NpAsTe (P4/nmm): theory against experiment

### Lattice constant a
| source | value | notes |
|---|---|---|
| DFT (PBEsol) | 4.055 Å | calculated |
| experiment | 4.23 Å | ZrSiS type |

### Lattice constant c
| source | value | notes |
|---|---|---|
| DFT (PBEsol) | 8.694 Å | calculated |
| experiment | 8.982 Å | ZrSiS type |